{"formula": "monoclinic Ag8Al7Sn", "sg": "Cm", "case": "well-separated dopants", "xc": "r²SCAN", "remark": "doubtful", "pair interaction energy E_int (negative values indicate attraction) [eV]": -0.244}